Compound	Symmetry	Case	Theory	Remark	Result	experiment
BiMnIn2S6	P2_1/m, no. 11	300 K	r²SCAN+rVV10	-	frequency below which heat is carried in 100 nm grains (50%) 42 cm-1; frequency below which heat is carried in 100 nm grains (90%) 151 cm-1	-
CrRh6Cu	P4/mmm	-	r²SCAN	With all its spins parallel, the crystal lies 1.7 meV per spin above this order in r2SCAN, which is far more than in the model. So its spins don't follow the model, and none of these values can be relied on	Curie Weiss temperature 611 K	-
Fr3BiF7	Cm, no. 8	-	r²SCAN shifted to the HSE06 gap	-	refractive index at 589 nm (nearly perpendicular to the ab plane) 1.59; refractive index at 589 nm (at 8° from a) 1.62	-
CoPd4Pt	C2/m	-	r²SCAN	-	field gradient Vzz (Pt) -3.71 ×10²¹ V/m²; field gradient's asymmetry (Pt) 0.79	-
K2BaHgSb2	Pmc2_1, no. 26	-	r²SCAN+rVV10	-	field gradient Vzz (Hg) 15.2 ×10²¹ V/m²; field gradient's asymmetry (Hg) 0.65	-
MnAuAl2	P4/mmm	-	r²SCAN with spin–orbit coupling	-	magnetic anisotropy constant 1.28 MJ/m³; magnetic anisotropy energy 0.48 meV per magnetic atom	-
C2/m Al2O3(100) on I4mm Pb2ZrTiO6(110) [perovskite (100)]	-	-	r²SCAN+rVV10 with HSE06 band edges	this method missed its lab check	conduction offset (film less substrate) 2.76 eV	-
Ba5Si2Bi	I4/mcm, no. 140	-	r²SCAN	-	energy of formation -0.71 eV per atom	-
Zr2IrAu	Amm2, no. 38	-	r²SCAN	-	field gradient Vzz (Ir) 21.7 ×10²¹ V/m²; field gradient's asymmetry (Ir) 0.54; quadrupole coupling size (Ir) 428 MHz; highest NQR line (Ir) 224 MHz; field gradient Vzz (Au) 33.5 ×10²¹ V/m²; field gradient's asymmetry (Au) 0.15	-
wakefieldite (YVO4)	-	structure relaxed at the r²SCAN level	G0W0@r²SCAN	-	theoretical least direct gap 4.97 eV	band gap = 3.8 eV
Ba2AuPaS5	Cmc2_1, no. 36	197Au Mössbauer parameters	r²SCAN+rVV10	-	quadrupole splitting (Au) 3.79 mm/s; field gradient Vzz (Au) 33.8 ×10²¹ V/m²; field gradient's asymmetry (Au) 0.60	-
Y4PtAu3	Pmm2, no. 25	-	r²SCAN	-	field gradient Vzz (Pt) -15.2 ×10²¹ V/m²; field gradient's asymmetry (Pt) 0.56	-
Y2PtGa	P4/mmm, no. 123	-	r²SCAN	-	field gradient Vzz (Pt) -4.36 ×10²¹ V/m²; field gradient's asymmetry (Pt) 0.00	-
CsMn(CN)3	Fm-3m	-	r²SCAN	-	electrons per atom (filled shells, Cs 5p) 6.0; band centre from the Fermi level (filled shells, Cs 5p) -9.15 eV; electrons per atom (filled shells, Mn 3d) 5.6; band centre from the Fermi level (filled shells, Mn 3d) -2.83 eV; electrons per atom (filled shells, C 2p) 2.5; band centre from the Fermi level (filled shells, C 2p) -5.32 eV	-
BaAu2ZnAl	I-4m2, no. 119	-	r²SCAN	-	field gradient Vzz (Au) 9.76 ×10²¹ V/m²; field gradient's asymmetry (Au) 0.63	-
KCu2(SO4)2(OH)2	C2/m, no. 12	-	r²SCAN	-	mean electron mass 4.70 electron masses	-
monteponite (CdO)	-	Mg atom occupying a Cd lattice site, under the most favorable growth conditions for the defect	r²SCAN with HSE06 band edges	-	formation energy with Fermi level in mid gap 0.53 eV	-
Fm-3m Ir(111) on R-3m GeSb2Te4(0001)	-	-	r²SCAN+rVV10 with HSE06 band edges	this method failed a lab check: a barrier's change between two metals on one substrate	electron barrier 0.01 eV; hole barrier 0.11 eV	-
amorphous Al0.8Ga0.2O1.5/GaN stack	-	-	r²SCAN	a learned potential made the glass	insulator density 3.468 g/cm³; insulator's optical permittivity 2.853	-
KMnF3	Pnma	-	r²SCAN with spin–orbit coupling	-	orbital moments (spins along b, Mn) 0.002 μB; orbital moments (spins along c, Mn) 0.002 μB	-
moganite-type AlPO4	-	600 K	r²SCAN	-	lattice thermal conductivity within one 100 nm grain (a) 3.2 W/(m K); lattice thermal conductivity within one 100 nm grain (b) 1.5 W/(m K); lattice thermal conductivity within one 100 nm grain (c) 2.8 W/(m K)	-
K2TcI2Br4	C2/m	-	r²SCAN with spin–orbit coupling	-	orbital moments (spins along [−0.18 0 1], Tc) 0.072 μB; orbital moments (spins along [−0.18 0 1], Br) 0.004 μB; orbital moments (spins along b, Tc) 0.068 μB	-
Y2MnGe2	C2/m, no. 12	-	r²SCAN with spin–orbit coupling	-	orbital moments (spins along [1 0 0.53], Mn) 0.010 μB; orbital moments (spins along b, Mn) 0.008 μB	-
Ir2AuZn8	Cmmm, no. 65	-	r²SCAN	-	quadrupole coupling size (Au) 236 MHz; highest NQR line (Au) 118 MHz	-